First-principles data

- orthorhombic Cd5Mg19Te23 (space group Amm2, No. 38): r2SCAN+rVV10 enthalpy of formation -0.9 eV/atom
- trigonal Cu5Co3C (space group P-3m1, No. 164), spin polarization neglected: DFT (r2SCAN) enthalpy of formation 0.3 eV/atom
- rhombohedral HgPb7Ba6Se14 (space group R-3, No. 148): r2SCAN+rVV10 enthalpy of formation -1.3 eV/atom
- trigonal Hf8N (space group P-3m1, No. 164): DFT (r2SCAN) enthalpy of formation -0.5 eV/atom
- BaO (space group Cmcm): HSE06+D3 enthalpy of formation -2.6 eV/atom [lab value: BaO (Fm-3m): formation enthalpy -133.4 kcal/mol (heat of oxidation per mole of metal)]
- hexagonal Al26YbB54 (space group P6/mmm, No. 191): DFT (PBEsol) enthalpy of formation -0.1 eV/atom
- hexagonal NiCe4Sb4 (space group P6_3/mmc, No. 194): DFT (r2SCAN) enthalpy of formation -1.2 eV/atom
- tetragonal RhRbGe (space group P4/nmm, No. 129): DFT (r2SCAN) enthalpy of formation -0.4 eV/atom